* YSb3Se6 (P21/m): MPB, on r²SCAN with the gap of HSE06 least pitch of two waveguides at 1310 nm 840 nm